Simulation summary

BaSrF4 (P4/mmm, No. 123) | r2SCAN meta-GGA | net spin moment: 0.00 μB/atom
CdZnSb2 (Pca21, No. 29) | HSE06 hybrid DFT | computed smallest valence-to-conduction band separation at the same k-point: 0.56 eV
Cu5Te4 (Amm2, No. 38), start: r²SCAN | G₀W₀@r2SCAN | G0W0 quasiparticle lifetime of electrons 2 eV above the Fermi level: 16.3 fs | inelastic mean free path of electrons at 2 eV from one-shot GW: 10.2 nm | hot-hole lifetime at 2 eV (G0W0): 4.3 fs | hot-hole inelastic mean free path λ_h at 2 eV from one-shot GW: 0.7 nm | inelastic mean free path of electrons at 5 eV from one-shot GW: 1.3 nm
PaCoGe (F-43m, No. 216), temperature: 300, mass of: Ge, mass: 118.7 | Boltzmann equation in r2SCAN, with Ge's mass set to 118.7 | orientation-averaged phonon thermal conductivity at 300 K from the Boltzmann transport equation using r²SCAN and a modified mass for one element: 2.53 W m-1 K-1 | lattice thermal conductivity along the most conductive direction at 300 K (BTE, r2SCAN, atomic mass of one element changed): 2.53 W m-1 K-1 | κ_lat along the lowest-conductivity axis (T = 300 K, BTE, r²SCAN, mass of one atomic species changed): 2.53 W m-1 K-1 | ratio of κ_ph along the most conductive direction to that along the least conductive at 300 K with one element assigned a different mass (Boltzmann transport, r²SCAN meta-GGA): 1.00 | r2SCAN BTE isotope-pure κ_ph at T = 300 K, averaged over directions, with one element assigned a different mass: 2.58 W m-1 K-1 | mean relative phonon linewidth at 300 K (BTE, r2SCAN, one element's mass changed): 4.10 %